HSE06 predicts that GaB₄As₄Sb (I-4) has a density of 5.554 g/cm³, a mean distance to the nearest neighbour of 2.136 Å, a lattice constant a of 7.948 Å, a lattice constant c of 5.059 Å and a mean distance from As to its 3 nearest neighbours of 2.090 Å.
r²SCAN gives V2MoWPd8 (I4/mmm) a density of 11.64 g/cm³, a mean distance to the nearest neighbour of 2.695 Å, a lattice constant a of 3.867 Å, a lattice constant c of 23.53 Å, a mean distance from W to its 12 nearest neighbours of 2.744 Å and a mean distance from Mo to its 12 nearest neighbours of 2.744 Å.
r²SCAN gives Sc₄SbP₂S (Cmmm) a density of 4.095 g/cm³, a mean distance to the nearest neighbour of 2.676 Å, a lattice constant a of 7.710 Å, a lattice constant b of 10.86 Å, a lattice constant c of 3.831 Å and a mean distance from Sb to its 6 nearest neighbours of 2.800 Å.
r²SCAN gives In₃Hg₂Ag₃Te₄Se₄ (P2) a density of 6.279 g/cm³, a mean distance to the nearest neighbour of 2.689 Å, a lattice constant a of 6.327 Å, a lattice constant b of 12.42 Å, a lattice constant c of 6.382 Å and a β of the conventional cell of 90.04 °.